Calculated properties

PBE predicts that CoAl [#194] (FM ordering) (remark: doubtful: it includes the strain energy of another functional's geometry) has an energy of formation of -0.26 eV per atom. In experiments on CoAl (ξ), the formation enthalpy is -110 kJ/mol, or -0.572 eV/atom.

PET-OMat-S (machine-learned potential) gives Ag2CuClBr2 [#156] an energy of formation of -0.39 eV per atom.

SCAN predicts that Mn3Fe3GaBi [#187] (remark: doubtful: it includes the strain energy of another functional's geometry) has an energy of formation of 0.23 eV per atom.

MACE-MPA-0 (machine-learned potential) predicts that Sr2Hf2SiCl5 [#71] has an energy of formation of -1.59 eV per atom.

PBE+D3(BJ) predicts that GaAlP2 [P3m1] (P3m1 order with 25% unlike pairs) (remark: doubtful: it includes the strain energy of another functional's geometry) has an energy of formation of -0.53 eV per atom.

PBE gives HfNbO4 [#166] an energy of formation of -2.88 eV per atom.

PET-OMat-S (machine-learned potential) gives ordered ZnS0.8Se0.2 [#160] an energy of formation of -0.79 eV per atom.

PBEsol gives H2CdGeO4 [Pm] an energy of formation of -1.34 eV per atom.

PBE gives SrCdAsBr [#25] an energy of formation of -0.93 eV per atom.

MACE-MPA-0 (machine-learned potential) predicts that CrFe2CoNi8 [#123] has an energy of formation of -0.04 eV per atom.

r²SCAN gives BiNiO3 [#161] (remark: doubtful: it includes the strain energy of another functional's geometry) an energy of formation of -1.13 eV per atom.

AM05 gives LaInPb [#109] (remark: doubtful: it includes the strain energy of another functional's geometry) an energy of formation of -0.34 eV per atom.

r²SCAN gives GeZr2TiO8 [#12] (remark: doubtful: it includes the strain energy of another functional's geometry) an energy of formation of -3.09 eV per atom.

PET-OMAD-S (machine-learned potential) predicts that Li4PdCdAl2 [R3m] has an energy of formation of -0.37 eV per atom.

RPBE predicts that Ba2ZrTiO6 [P4/mmm] (remark: doubtful: it includes the strain energy of another functional's geometry) has an energy of formation of -2.96 eV per atom.

SevenNet-0 (machine-learned potential) gives ordered GeS0.375Se0.375Te0.25 [#6] (remark: doubtful: it includes the strain energy of another functional's geometry) an energy of formation of -0.20 eV per atom.